1. HfZrNi2Au2Si4 (P-4m2), 2 + 2 superlattice: r2SCAN-L (remark: doubtful: it includes the strain energy of another functional's geometry) E_f -0.37 eV atom⁻¹
2. hexagonal NbTe2 (P-6m2): HSE06+D3(BJ) (remark: doubtful: it includes the strain energy of another functional's geometry) E_f -0.51 eV atom⁻¹
3. Pd2Si (Fm-3m): RPA@r2SCAN E_f -0.56 eV atom⁻¹; vs experiment: Pd2Si (P-62m): formation enthalpy = -0.828 eV/atom (298 K)
4. Ir2SiGeP2 (Pm), 1 + 1 superlattice: BLYP E_f -0.41 eV atom⁻¹
5. monoclinic Eu2Li2Te2HF (P2_1/m), 2/2 SL: DFT-r2SCAN E_f -1.86 eV atom⁻¹
6. orthorhombic YLuGe2 (Pmma), 1/1 SL: DFT-HSE06 E_f -0.93 eV atom⁻¹
7. rhombohedral Bi4TeSeS (R-3m), 2/2 SL: r2SCAN+D3(BJ) E_f -0.29 eV atom⁻¹
8. cubic HfFeZn4 (F-43m): DFT-HSE06 E_f 0.20 eV atom⁻¹